Task: estimate the spline MEAM (force field) result for bcc Ta.
Answer: energy relative to the Cccm structure -170.6 meV/atom